Computed values

1. NaCoRhF₆ in P312, #149, with the lattice vectors of AgCoRhF₆: rSCAN magnetic moment per atom 0.3 μB/atom
2. CsFeSb in P4/nmm, #129, at p = 8 GPa: DFT (PBEsol) magnetic moment per atom 0.0 μB/atom
3. Co9InSn2 in P-3m1: hybrid DFT (HSE06) magnetic moment per atom 1.4 μB/atom
4. C32H22CuN8O4S4 in P1, at 4 GPa: PBEsol+D3(BJ) magnetic moment per atom 0.0 μB/atom
5. IrCo₂Cu₂Al in Imm2, #44: DFT (LDA) magnetic moment per atom 0.4 μB/atom
6. Sr₂CrTaO₆ in P4/mbm, #127: TASK (remark: not the ground state) magnetic moment per atom 0.3 μB/atom
7. ErV2 in P6/mmm: HISS magnetic moment per atom 1.0 μB/atom
8. Fe₂Mg₂OTe₃ in P4̄m2, #115, spin-parallel state: DFT (PBEsol) magnetic moment per atom 0.8 μB/atom